[DFT-r2SCAN] amorphous indium gallium zinc oxide with an atomic ratio of In:Ga:Zn = 5:1:6, H atom (neighbours Zn at 1.56 Å (which has 3 O), In at 2.03 Å (5 O); nearest O at 2.35 and 2.60 Å) at interstitial H (charge -1; as H on metal; nearest metals Zn at 1.6 Å, In at 2.0 Å, Zn at 2.4 Å, Zn at 2.6 Å and Zn at 3.2 Å) (remark: such values missed their lab check, which had only other elements; a learned potential made the glass; usually not the lowest form at this charge; includes a lasting rearrangement of the glass): quadrupole coupling C_Q of ²H = 0.062 MHz, field-gradient asymmetry η = 0.45
[LAK on r2SCAN geometries] amorphous In-Zn oxide (In:Zn = 1:2), H atom (neighbours In at 1.84 Å (which has 5 O), Zn at 1.87 Å (4 O); nearest O at 2.45 and 2.80 Å) at an O vacancy holding one H (charge +1; as H on metal; the missing O was bonded to 3 In and 2 Zn; nearest metals Zn at 1.9 Å, In at 2.1 Å, In at 2.5 Å, In at 2.7 Å and Zn at 2.7 Å) (remark: such values missed their lab check, which had only other elements; a learned potential made the glass): quadrupole coupling C_Q of ²H = 0.048 MHz, field-gradient asymmetry η = 0.44
[HSE06 on r2SCAN geometries] a-In-Ga-O (cation ratio In:Ga = 1:2), H atom (neighbours Ga at 1.64 Å (which has 4 O), In at 1.96 Å (4 O); nearest O at 2.54 and 2.55 Å) at an O vacancy holding one H (charge +1; as H on metal; the missing O was bonded to 1 In and 2 Ga; nearest metals Ga at 1.9 Å, In at 2.2 Å, Ga at 2.3 Å, Ga at 3.1 Å and Ga at 3.7 Å) (remark: such values missed their lab check, which had only other elements; a learned potential made the glass): quadrupole coupling C_Q of ²H = 0.094 MHz, field-gradient asymmetry η = 0.01
[HSE06 on r2SCAN geometries] amorphous indium gallium zinc oxide with an atomic ratio of In:Ga:Zn = 1:3:2, H atom (neighbours Ga at 1.61 Å (which has 3 O), Zn at 1.84 Å (4 O); nearest O at 2.51 and 2.65 Å) at an O vacancy holding one H (charge +1; as H on metal; the missing O was bonded to 2 Ga and 2 Zn; nearest metals Zn at 1.7 Å, Ga at 1.9 Å, Ga at 2.3 Å, Zn at 2.4 Å and Ga at 3.4 Å) (remark: such values missed their lab check, which had only other elements; a learned potential made the glass): quadrupole coupling C_Q of ²H = 0.074 MHz, field-gradient asymmetry η = 0.31
[DFT-r2SCAN] a-Ga-Zn-O (cation ratio Ga:Zn = 1:2), H atom (neighbours Ga at 1.62 Å (which has 3 O), Zn at 1.84 Å (3 O); nearest O at 2.77 and 2.85 Å) at an O vacancy holding one H (charge +1; as H on metal; the missing O was bonded to 1 Ga and 3 Zn; nearest metals Ga at 1.8 Å, Zn at 2.3 Å, Zn at 2.4 Å, Zn at 2.5 Å and Zn at 3.6 Å) (remark: such values missed their lab check, which had only other elements; a learned potential made the glass): quadrupole coupling C_Q of ²H = 0.089 MHz, field-gradient asymmetry η = 0.03
[HSE06 on r2SCAN geometries] amorphous InGaZnO4 (cooled at 3 K/ps), H atom (neighbours Zn at 1.75 Å (which has 3 O), In at 1.77 Å (4 O), Zn at 1.91 Å (4 O); nearest O at 2.44 and 2.64 Å) at an O vacancy holding one H (charge -1; as H on metal; the missing O was bonded to 1 In, 1 Ga and 2 Zn; nearest metals Zn at 1.3 Å, Ga at 1.9 Å, Zn at 1.9 Å, In at 2.6 Å and Ga at 3.2 Å) (remark: such values missed their lab check, which had only other elements; a learned potential made the glass; it may ionize in a larger cell; metals trap two of the electrons, and in HSE06 such forms are almost never as stable as charge +1): quadrupole coupling C_Q of ²H = 0.055 MHz, field-gradient asymmetry η = 0.63
[HSE06 on r2SCAN geometries] a-In-Zn-O (cation ratio In:Zn = 1:3), H atom (neighbours Zn at 1.76 Å (which has 3 O), Zn at 1.80 Å (3 O), Zn at 1.91 Å (3 O); nearest O at 2.77 and 2.84 Å) at an O vacancy holding two H (charge +2; as one H on metal and a hydroxyl; the missing O was bonded to 4 Zn; nearest metals Zn at 1.9 Å, Zn at 1.9 Å, Zn at 2.1 Å, Zn at 3.2 Å and Zn at 3.4 Å) (remark: such values missed their lab check, which had only other elements; a learned potential made the glass): quadrupole coupling C_Q of ²H = -0.040 MHz, field-gradient asymmetry η = 0.55
[LAK on r2SCAN geometries] amorphous Ga-Zn oxide (Ga:Zn = 1:1), H atom (neighbours Zn at 1.59 Å (which has 3 O), Ga at 1.87 Å (3 O); nearest O at 2.40 and 2.78 Å; H at 2.19 Å) at an O vacancy holding two H (charge 0; as two H on metals; the missing O was bonded to 2 Ga and 1 Zn; nearest metals Ga at 1.8 Å, Ga at 1.9 Å, Zn at 2.4 Å, Zn at 2.6 Å and Ga at 3.4 Å) (remark: such values missed their lab check, which had only other elements; a learned potential made the glass; includes a lasting rearrangement of the glass): quadrupole coupling C_Q of ²H = 0.073 MHz, field-gradient asymmetry η = 0.23
[DFT-r2SCAN] amorphous indium gallium zinc oxide with an atomic ratio of In:Ga:Zn = 1:4:1, H atom (of a hydroxyl; nearest O at 0.981 and 1.80 Å; its O has Ga at 2.00 Å (which has 5 O), Zn at 2.00 Å (4 O), Zn at 2.12 Å (4 O)) at interstitial H (charge -1; as a hydroxyl; nearest metals Zn at 2.4 Å, Ga at 2.5 Å, Zn at 2.6 Å, Ga at 2.6 Å and In at 3.1 Å) (remark: such values missed their lab check, which had only other elements; a learned potential made the glass; metals trap two of the electrons, and in HSE06 such forms are almost never as stable as charge +1; includes a lasting rearrangement of the glass): quadrupole coupling C_Q of ²H = 0.237 MHz, field-gradient asymmetry η = 0.01
[LAK on r2SCAN geometries] amorphous In-Zn oxide (In:Zn = 5:1), H atom (neighbours In at 1.76 Å (which has 5 O), In at 1.94 Å (4 O), In at 2.14 Å (6 O); nearest O at 2.22 and 2.47 Å) at interstitial H (charge -1; as H on metal; nearest metals In at 1.8 Å, In at 1.9 Å, In at 2.1 Å, Zn at 3.1 Å and In at 3.4 Å) (remark: such values missed their lab check, which had only other elements; a learned potential made the glass; the structure isn't a minimum in HSE06; usually not the lowest form at this charge): quadrupole coupling C_Q of ²H = 0.070 MHz, field-gradient asymmetry η = 0.56
[LAK on r2SCAN geometries] a-Ga-Zn-O (cation ratio Ga:Zn = 5:1), H atom (neighbours Zn at 1.67 Å (which has 3 O), Ga at 1.78 Å (4 O); nearest O at 2.37 and 2.56 Å) at an O vacancy holding one H (charge -1; as H on metal; the missing O was bonded to 2 Ga and 1 Zn; nearest metals Ga at 1.4 Å, Ga at 1.8 Å, Zn at 2.8 Å, Ga at 3.2 Å and Ga at 3.3 Å) (remark: such values missed their lab check, which had only other elements; a learned potential made the glass; metals trap two of the electrons; the sign means little, as η is near 1): quadrupole coupling C_Q of ²H = 0.042 MHz, field-gradient asymmetry η = 0.97
[DFT-r2SCAN] amorphous In-Ga-Zn oxide (In:Ga:Zn = 10:1:1), H atom (neighbours In at 1.81 Å (which has 5 O); nearest O at 2.51 and 2.70 Å) at interstitial H (charge -1; as H on metal; nearest metals In at 1.8 Å, In at 2.6 Å, In at 2.9 Å, In at 3.0 Å and In at 3.1 Å) (remark: such values missed their lab check, which had only other elements; a learned potential made the glass; the structure isn't a minimum in HSE06; usually not the lowest form at this charge): quadrupole coupling C_Q of ²H = 0.048 MHz, field-gradient asymmetry η = 0.04
[LAK on r2SCAN geometries] amorphous In-Ga-Zn oxide (In:Ga:Zn = 1:1:2), H atom (of a hydroxyl; nearest O at 0.988 and 1.76 Å; its O has Zn at 2.08 Å (which has 4 O), Zn at 2.11 Å (4 O), In at 2.13 Å (5 O)) at interstitial H (charge +1; as a hydroxyl; nearest metals Zn at 2.4 Å, Zn at 2.6 Å, Ga at 2.6 Å, In at 2.8 Å and Ga at 2.8 Å) (remark: such values missed their lab check, which had only other elements; a learned potential made the glass): quadrupole coupling C_Q of ²H = 0.222 MHz, field-gradient asymmetry η = 0.04
[LAK on r2SCAN geometries] a-In-Zn-O (cation ratio In:Zn = 2:1), H atom (neighbours Zn at 1.64 Å (which has 4 O); nearest O at 2.69 and 2.83 Å) at interstitial H (charge -1; as H on metal; nearest metals Zn at 1.6 Å, Zn at 2.4 Å, In at 2.7 Å, In at 3.3 Å and In at 3.4 Å) (remark: such values missed their lab check, which had only other elements; a learned potential made the glass; usually not the lowest form at this charge): quadrupole coupling C_Q of ²H = 0.055 MHz, field-gradient asymmetry η = 0.15
[HSE06 on r2SCAN geometries] amorphous indium gallium zinc oxide with an atomic ratio of In:Ga:Zn = 3:1:1, H atom (of a hydroxyl; nearest O at 0.999 and 1.60 Å; its O has Zn at 1.91 Å (which has 5 O), In at 2.15 Å (6 O), In at 2.59 Å (6 O)) at interstitial H (charge -1; as a hydroxyl; nearest metals Zn at 2.3 Å, In at 2.4 Å, In at 2.5 Å, In at 3.0 Å and In at 3.2 Å) (remark: such values missed their lab check, which had only other elements; a learned potential made the glass; it may ionize in a larger cell; metals trap two of the electrons, and in HSE06 such forms are almost never as stable as charge +1): quadrupole coupling C_Q of ²H = 0.189 MHz, field-gradient asymmetry η = 0.08
[DFT-r2SCAN] a-In-Ga-O (cation ratio In:Ga = 3:1), H atom (neighbours In at 1.85 Å (which has 4 O), In at 2.27 Å (5 O), In at 2.28 Å (5 O); nearest O at 2.65 and 2.78 Å) at an O vacancy holding one H (charge +1; as H on metal; the missing O was bonded to 4 In; nearest metals In at 1.9 Å, In at 2.3 Å, In at 2.6 Å, In at 2.8 Å and In at 3.3 Å) (remark: such values missed their lab check, which had only other elements; a learned potential made the glass): quadrupole coupling C_Q of ²H = 0.034 MHz, field-gradient asymmetry η = 0.32
[HSE06 on r2SCAN geometries] amorphous In-Ga-Zn oxide (In:Ga:Zn = 3:2:1), H atom (neighbours Ga at 1.57 Å (which has 3 O), Zn at 1.88 Å (4 O); nearest O at 2.42 and 2.62 Å) at an O vacancy with one H 3.5 Å away (charge -1; as H on metal; the missing O was bonded to 1 Ga and 3 Zn; the metals nearest to the vacant site are Zn at 1.5 Å, Ga at 1.7 Å, Zn at 2.0 Å, In at 3.3 Å and Ga at 3.5 Å) (remark: such values missed their lab check, which had only other elements; a learned potential made the glass; metals trap two of the electrons, and in HSE06 such forms are almost never as stable as charge +1): quadrupole coupling C_Q of ²H = 0.087 MHz, field-gradient asymmetry η = 0.15
[HSE06 on r2SCAN geometries] a-In-Ga-O (cation ratio In:Ga = 2:1), H atom (neighbours In at 1.90 Å (which has 5 O), In at 2.29 Å (5 O), In at 2.33 Å (5 O); nearest O at 2.61 and 2.62 Å) at an O vacancy holding one H (charge +1; as H on metal; the missing O was bonded to 4 In; nearest metals In at 2.2 Å, In at 2.2 Å, In at 2.4 Å, In at 2.6 Å and In at 3.6 Å) (remark: such values missed their lab check, which had only other elements; a learned potential made the glass): quadrupole coupling C_Q of ²H = 0.032 MHz, field-gradient asymmetry η = 0.61
[DFT-r2SCAN] a-Ga-Zn-O (cation ratio Ga:Zn = 2:1), H atom (neighbours Ga at 1.63 Å (which has 4 O), Zn at 1.65 Å (3 O); nearest O at 2.55 and 2.60 Å) at an O vacancy holding one H (charge -1; as H on metal; the missing O was bonded to 2 Ga and 1 Zn; nearest metals Zn at 1.8 Å, Ga at 1.8 Å, Ga at 2.4 Å, Ga at 3.0 Å and Ga at 3.2 Å) (remark: such values missed their lab check, which had only other elements; a learned potential made the glass; it may ionize in a larger cell; metals trap two of the electrons): quadrupole coupling C_Q of ²H = 0.093 MHz, field-gradient asymmetry η = 0.26
[LAK on r2SCAN geometries] amorphous In-Ga-Zn oxide (In:Ga:Zn = 2:3:1), H atom (neighbours In at 1.85 Å (which has 4 O), In at 1.91 Å (4 O); nearest O at 2.48 and 2.73 Å; H at 2.15 Å) at an O vacancy holding two H (charge 0; as two H on metals; the missing O was bonded to 1 In and 2 Ga; nearest metals Ga at 2.0 Å, In at 2.1 Å, Ga at 2.5 Å, In at 3.0 Å and Ga at 3.4 Å) (remark: such values missed their lab check, which had only other elements; a learned potential made the glass): quadrupole coupling C_Q of ²H = 0.051 MHz, field-gradient asymmetry η = 0.60
[HSE06 on r2SCAN geometries] a-Ga-Zn-O (cation ratio Ga:Zn = 1:5), H atom (neighbours Zn at 1.74 Å (which has 4 O), Zn at 1.76 Å (4 O); nearest O at 2.64 and 2.65 Å) at an O vacancy with one H 2.3 Å away (charge -1; as H on metal; the missing O was bonded to 2 Ga and 1 Zn; the metals nearest to the vacant site are Ga at 1.6 Å, Ga at 1.8 Å, Zn at 2.5 Å, Zn at 2.9 Å and Zn at 3.3 Å) (remark: such values missed their lab check, which had only other elements; a learned potential made the glass; metals trap two of the electrons, and in HSE06 such forms are almost never as stable as charge +1): quadrupole coupling C_Q of ²H = 0.065 MHz, field-gradient asymmetry η = 0.08
[HSE06 on r2SCAN geometries] a-In-Ga-O (cation ratio In:Ga = 1:1), H atom (neighbours In at 1.85 Å (which has 5 O), In at 2.12 Å (5 O); nearest O at 2.53 and 2.74 Å; H at 2.28 Å) at an O vacancy holding two H (charge 0; as two H on metals; the missing O was bonded to 3 Ga; nearest metals Ga at 1.6 Å, Ga at 2.1 Å, Ga at 2.4 Å, In at 3.3 Å and Ga at 3.4 Å) (remark: such values missed their lab check, which had only other elements; a learned potential made the glass; includes a lasting rearrangement of the glass): quadrupole coupling C_Q of ²H = 0.037 MHz, field-gradient asymmetry η = 0.67
[HSE06 on r2SCAN geometries] a-In-Zn-O (cation ratio In:Zn = 1:1), H atom (of a hydroxyl; nearest O at 1.001 and 1.60 Å; its O has Zn at 2.01 Å (which has 3 O), In at 2.17 Å (5 O)) at an O vacancy holding two H (charge +2; as one H on metal and a hydroxyl; the missing O was bonded to 3 In and 1 Zn; nearest metals Zn at 1.8 Å, In at 2.2 Å, In at 2.3 Å, In at 2.8 Å and In at 3.0 Å) (remark: such values missed their lab check, which had only other elements; a learned potential made the glass): quadrupole coupling C_Q of ²H = 0.189 MHz, field-gradient asymmetry η = 0.07
[LAK on r2SCAN geometries] amorphous In-Ga-Zn oxide (In:Ga:Zn = 1:3:6), H atom (neighbours Ga at 1.62 Å (which has 3 O), Zn at 1.77 Å (3 O); nearest O at 2.66 and 2.70 Å) at an O vacancy holding one H (charge +1; as H on metal; the missing O was bonded to 1 Ga and 3 Zn; nearest metals Ga at 1.7 Å, Zn at 2.0 Å, Zn at 2.1 Å, Zn at 2.6 Å and Zn at 3.4 Å) (remark: such values missed their lab check, which had only other elements; a learned potential made the glass): quadrupole coupling C_Q of ²H = 0.074 MHz, field-gradient asymmetry η = 0.33
[HSE06 on r2SCAN geometries] amorphous In-Ga-Zn oxide (In:Ga:Zn = 4:1:1), H atom (of a hydroxyl; nearest O at 0.976 and 1.97 Å; its O has In at 2.09 Å (which has 6 O), In at 2.19 Å (5 O)) at interstitial H (charge +1; as a hydroxyl; nearest metals Zn at 2.5 Å, In at 2.6 Å, In at 2.6 Å, In at 3.3 Å and Zn at 3.4 Å) (remark: such values missed their lab check, which had only other elements; a learned potential made the glass): quadrupole coupling C_Q of ²H = 0.262 MHz, field-gradient asymmetry η = 0.07
[HSE06 on r2SCAN geometries] amorphous Ga2O3, H atom (neighbours Ga at 1.58 Å (which has 3 O), Ga at 1.81 Å (4 O); nearest O at 2.23 and 2.63 Å) at an O vacancy holding one H (charge +1; as H on metal; the missing O was bonded to 3 Ga; nearest metals Ga at 1.7 Å, Ga at 1.9 Å, Ga at 2.3 Å, Ga at 3.0 Å and Ga at 3.7 Å) (remark: such values missed their lab check, which had only other elements; a learned potential made the glass): quadrupole coupling C_Q of ²H = 0.096 MHz, field-gradient asymmetry η = 0.22
[HSE06 on r2SCAN geometries] amorphous indium gallium zinc oxide with an atomic ratio of In:Ga:Zn = 2:1:3, H atom (of a hydroxyl; nearest O at 0.981 and 1.82 Å; its O has Zn at 2.02 Å (which has 5 O), In at 2.17 Å (6 O), Zn at 2.18 Å (5 O)) at interstitial H (charge +1; as a hydroxyl; nearest metals Zn at 2.4 Å, Ga at 2.4 Å, In at 2.4 Å, Zn at 2.6 Å and In at 2.7 Å) (remark: such values missed their lab check, which had only other elements; a learned potential made the glass; includes a lasting rearrangement of the glass): quadrupole coupling C_Q of ²H = 0.243 MHz, field-gradient asymmetry η = 0.08
[HSE06 on r2SCAN geometries] amorphous In-Ga-Zn oxide (In:Ga:Zn = 4:2:3), H atom (neighbours Zn at 1.61 Å (which has 4 O), In at 2.05 Å (5 O); nearest O at 2.49 and 2.54 Å) at an O vacancy with one H 3.5 Å away (charge -1; as H on metal; the missing O was bonded to 3 In and 1 Zn; the metals nearest to the vacant site are In at 1.9 Å, In at 2.2 Å, In at 2.2 Å, In at 2.4 Å and Zn at 2.9 Å) (remark: such values missed their lab check, which had only other elements; a learned potential made the glass; it may ionize in a larger cell; metals trap two of the electrons, and in HSE06 such forms are almost never as stable as charge +1): quadrupole coupling C_Q of ²H = 0.066 MHz, field-gradient asymmetry η = 0.12
[HSE06 on r2SCAN geometries] amorphous In2O3, H atom (of a hydroxyl; nearest O at 0.988 and 1.75 Å; its O has In at 2.21 Å (which has 5 O), In at 2.30 Å (5 O), In at 2.37 Å (6 O)) at interstitial H (charge -1; as a hydroxyl; nearest metals In at 2.3 Å, In at 2.6 Å, In at 2.7 Å, In at 2.9 Å and In at 3.0 Å) (remark: such values missed their lab check, which had only other elements; a learned potential made the glass; metals trap two of the electrons, and in HSE06 such forms are almost never as stable as charge +1; includes a lasting rearrangement of the glass): quadrupole coupling C_Q of ²H = 0.220 MHz, field-gradient asymmetry η = 0.07
[DFT-r2SCAN] amorphous In-Ga-Zn oxide (In:Ga:Zn = 1:1:4), H atom (neighbours Zn at 1.57 Å (which has 3 O), In at 2.02 Å (4 O); nearest O at 2.36 and 2.54 Å) at an O vacancy with one H 3.6 Å away (charge -1; as H on metal; the missing O was bonded to 2 In and 2 Zn; the metals nearest to the vacant site are In at 1.8 Å, In at 2.1 Å, Zn at 2.3 Å, Zn at 2.4 Å and In at 3.5 Å) (remark: such values missed their lab check, which had only other elements; a learned potential made the glass; it may ionize in a larger cell; metals trap two of the electrons, and in HSE06 such forms are almost never as stable as charge +1): quadrupole coupling C_Q of ²H = 0.078 MHz, field-gradient asymmetry η = 0.23
[DFT-r2SCAN] amorphous In-Zn oxide (In:Zn = 1:5), H atom (neighbours Zn at 1.75 Å (which has 3 O), In at 2.03 Å (4 O); nearest O at 2.79 and 2.82 Å) at an O vacancy holding one H (charge +1; as H on metal; the missing O was bonded to 2 In and 2 Zn; nearest metals Zn at 2.0 Å, Zn at 2.0 Å, In at 2.2 Å, In at 2.9 Å and Zn at 3.2 Å) (remark: such values missed their lab check, which had only other elements; a learned potential made the glass): quadrupole coupling C_Q of ²H = 0.038 MHz, field-gradient asymmetry η = 0.50
[HSE06 on r2SCAN geometries] amorphous In-Ga-Zn oxide (In:Ga:Zn = 1:2:1), H atom (of a hydroxyl; nearest O at 0.972 and 2.23 Å; its O has Ga at 1.88 Å (which has 4 O), Ga at 2.04 Å (3 O)) at interstitial H (charge -1; as a hydroxyl; nearest metals Ga at 2.4 Å, Ga at 2.5 Å, In at 3.1 Å, Ga at 3.3 Å and Ga at 3.3 Å) (remark: such values missed their lab check, which had only other elements; a learned potential made the glass; metals trap two of the electrons, and in HSE06 such forms are almost never as stable as charge +1; includes a lasting rearrangement of the glass): quadrupole coupling C_Q of ²H = 0.283 MHz, field-gradient asymmetry η = 0.03